Within HSE06, the point defect Zn_Al (site 2 of 3) in monoclinic ruthenium aluminum phosphide (Ru₆Al₅P) (C2/m) (1/10 substitution) is found to have an electronic density of states near the Fermi level (within about 0.4 eV) of 0.487 states/eV per atom.

Within PBEsol, tetragonal Mn₄Co₅Ni intermetallic (P4/mmm) is found to have an electronic density of states near the Fermi level (within about 0.4 eV) of 1.214 states/eV per atom, a near-EF spin polarization of 17.21 %, a Voigt–Reuss–Hill shear modulus of 88.83 GPa, a Young's modulus (Voigt–Reuss–Hill average) of 229.6 GPa, a C11 of 255.2 GPa and a C12 of 163.7 GPa.

The neutral point defect Hᵢ in tetragonal MgZr₂Mo intermetallic (P4/mmm) (calculated in a cell of 32 atoms) was studied in vdW-DF2, where its electronic density of states near the Fermi level (within about 0.4 eV) equals 0.899 states/eV per atom.

Within HSE06, hexagonal Ta₅Si₃N (P6₃/mcm) is found to have an electronic density of states near the Fermi level (within about 0.4 eV) of 0.275 states/eV per atom.

trigonal MoTa₃Si₂C₆ (P3m1) was studied in HISS, where its electronic density of states near the Fermi level (within about 0.4 eV) equals 0.292 states/eV per atom.

Within WC, cubic palladium telluride (Pd₇Te) (Fm3̄m) is found to have an electronic density of states near the Fermi level (within about 0.4 eV) of 1.226 states/eV per atom.

PuZn2 (Fd-3m) was studied in PBEsol, where its electronic density of states near the Fermi level (within about 0.4 eV) equals 1.800 states/eV per atom, its near-EF spin polarization equals 67.11 % and its largest local magnetic moment (spin contribution) equals 4.985 Bohr magnetons.

The point defect B_N (site 2 of 2) in rhombohedral Ti₇C₃N₄ (R3̄m) (8.33% B doping) was studied in r2SCAN+rVV10, where its electronic density of states near the Fermi level (within about 0.4 eV) equals 0.294 states/eV per atom.

Within r2SCAN-L, a neutral Se interstitial in Pt2Se3 (C2/m) (30-atom cell) is found to have an electronic density of states near the Fermi level (within about 0.4 eV) of 0.280 states/eV per atom.

I substituting for Te (site 1 of 3) in Hf2TiTe6 (P-3m1) (1 in 24) was studied in r2SCAN+D3(BJ), where its electronic density of states near the Fermi level (within about 0.4 eV) equals 0.361 states/eV per atom.

The point defect Al_Cr in Z-phase CrNbN (1/8 substitution) was studied in PBEsol, where its electronic density of states near the Fermi level (within about 0.4 eV) equals 0.440 states/eV per atom.

The point defect Nb_Al in CsCl-type AlRu (1/16 substitution) was studied in optB88-vdW, where its electronic density of states near the Fermi level (within about 0.4 eV) equals 0.728 states/eV per atom.

The neutral point defect V_La (14-fold site) in orthorhombic lanthanum platinum palladium germanide (La₃Pt₂Pd₂Ge₄) (Immm) (calculated in a cell of 33 atoms) was studied in r2SCAN, where its electronic density of states near the Fermi level (within about 0.4 eV) equals 0.591 states/eV per atom.

Within vdW-DF2, trigonal W₃NbSe₆Te₂ (P3m1) is found to have an electronic density of states near the Fermi level (within about 0.4 eV) of 0.263 states/eV per atom.

Within rMS-RPBEl, the point defect Se_S (next to 3 Al and 1 Zn) in cubic zinc aluminum sulfide (ZnAl₅S₈) (F4̄3m) (1/32 substitution) (remark: doubtful) is found to have an electronic density of states near the Fermi level (within about 0.4 eV) of 0.159 states/eV per atom.

As substituting for S (site 2 of 4) in Mo3SnS4Se4 (P3m1) (1 in 12) was studied in rVV10, where its electronic density of states near the Fermi level (within about 0.4 eV) equals 0.325 states/eV per atom.

Within vdW-DF3-opt2, the neutral point defect V_Pd (site 2 of 2) in monoclinic CaPd₆In₆ intermetallic (C2/m) (calculated in a cell of 26 atoms) is found to have an electronic density of states near the Fermi level (within about 0.4 eV) of 0.487 states/eV per atom.

The neutral point defect Ir_Mg in trigonal CuAgIrY₃Mg₃ (P3) (calculated in a cell of 27 atoms) was studied in r2SCAN+SOC, where its electronic density of states near the Fermi level (within about 0.4 eV) equals 0.667 states/eV per atom.

hexagonal Y₂IrGa₃ intermetallic (P6₃/mmc) was studied in r2SCAN, where its electronic density of states near the Fermi level (within about 0.4 eV) equals 0.406 states/eV per atom.

rhombohedral Ag₄GeSb₃Te₈ (R3̄m) was studied in r2SCAN+SOC, where its electronic density of states near the Fermi level (within about 0.4 eV) equals 0.289 states/eV per atom.

The neutral point defect V_Ti (site 1 of 3) in tetragonal Ti₅WRu₄ intermetallic (P4/mmm) (calculated in a cell of 40 atoms) was studied in r2SCAN, where its electronic density of states near the Fermi level (within about 0.4 eV) equals 0.569 states/eV per atom.

trigonal Ga₁₂AuPd₁₁Mg₆Ca₆ (P31m) was studied in r2SCAN, where its electronic density of states near the Fermi level (within about 0.4 eV) equals 0.396 states/eV per atom.

MnGa3 (P42/mnm) was studied in PBEsol+SOC, where its electronic density of states near the Fermi level (within about 0.4 eV) equals 0.381 states/eV per atom, its largest local magnetic moment (spin contribution) equals 0.956 Bohr magnetons and its maximum absolute local orbital moment equals 0.011 Bohr magnetons.

Within rev-vdW-DF2, orthorhombic CaZn₂Sn₂ intermetallic (Fmmm) is found to have an electronic density of states near the Fermi level (within about 0.4 eV) of 0.243 states/eV per atom.

The point defect Cu_Fe (site 2 of 3) in trigonal Fe₃Co₅Pd₂ intermetallic (P3m1) (16.7% Cu doping) was studied in r2SCAN, where its electronic density of states near the Fermi level (within about 0.4 eV) equals 0.930 states/eV per atom, its near-EF spin polarization equals -70.45 %, its total spin moment ms of the cell equals 33.11 Bohr magnetons and its largest local magnetic moment (spin contribution) equals 2.876 Bohr magnetons.

rhombohedral WTaS₂Se₂ (R3m) was studied in LDA, where its electronic density of states near the Fermi level (within about 0.4 eV) equals 0.362 states/eV per atom.

Within HSEsol, tetragonal LaPd₉In₂ intermetallic (P4/mmm) is found to have an electronic density of states near the Fermi level (within about 0.4 eV) of 0.392 states/eV per atom.

cubic Pd₁₂Al₃Cd intermetallic (Im3̄m) was studied in LAK, where its electronic density of states near the Fermi level (within about 0.4 eV) equals 0.708 states/eV per atom.

Sc2NiAg (P4/mmm) was studied in BEEF-vdW, where its electronic density of states near the Fermi level (within about 0.4 eV) equals 0.835 states/eV per atom.

tetragonal calcium nickel silicide (CaNiSi₃) (I4mm) was studied in HSE06, where its electronic density of states near the Fermi level (within about 0.4 eV) equals 0.232 states/eV per atom.

Within rev-vdW-DF2, a neutral La vacancy in La2Ni3IrSn4 (P-4m2) (30-atom cell) is found to have an electronic density of states near the Fermi level (within about 0.4 eV) of 0.670 states/eV per atom.

The point defect Au_Ni in L12 Ni₃Ge (8.33% Au doping) was studied in MS-PBEl, where its electronic density of states near the Fermi level (within about 0.4 eV) equals 0.561 states/eV per atom.